Simulation summary

| Compound | Symmetry | System | Theory | Remark | Weakest principal phosphorus-31 hyperfine coupling [MHz] | ³¹P A-tensor principal component of second-largest magnitude [MHz] | Strongest principal phosphorus-31 hyperfine coupling [MHz] |
|---|---|---|---|---|---|---|---|
| zinc-blende GaP | F-43m | Li on the Ga site, charge -1, spin 1/2, about C3v symmetry, nucleus: P with 4 Ga at 2.36 to 2.38 Å, 3.75 Å from the atom with the most spin, mean of 3 alike | HSE06 | the isotropic part lacks core polarization | 5.53 | 6.16 | 70.0 |